DFT results

PBE+U predicts that Li2AgVO3 (space group P42/mnm) has a magnetic moment per atom of 0.20 μ_B/atom.
optB88-vdW predicts that Rb4CoAuC4 (space group P-3m1, no. 164) has a magnetic moment per atom of 0.03 μ_B/atom.
r²SCAN gives SrMnSi3O9 (space group P-6c2, no. 188) a magnetic moment per atom of 0.00 μ_B/atom.
PBE predicts that LiPbTiH6 (space group F-43m, no. 216) (under biaxial strain of +1% in the (001) plane) has a magnetic moment per atom of 0.06 μ_B/atom.
r²SCAN gives NaCuMnF6 (space group P42nm, no. 102) a magnetic moment per atom of 0.33 μ_B/atom.
AM05 gives MnFe3Ni4 (space group P2/m, no. 10) (under biaxial strain of +0.75% in the (001) plane) a magnetic moment per atom of 1.48 μ_B/atom.
PBE predicts that MnNiAgIn (space group P4mm, no. 99) (remark: not the ground state) has a magnetic moment per atom of 0.96 μ_B/atom.
HSE03 gives PbFe2HfO6 (space group R3, no. 146) a magnetic moment per atom of 0.00 μ_B/atom.